r²SCAN+rVV10 predicts that Sc5HfN5 (space group C2/m) has a r2SCAN+rVV10 work of adhesion Wad with Cu(111) of 2.55 J m⁻² and a r2SCAN+rVV10 wetting ratio with Cu(111) of 0.68.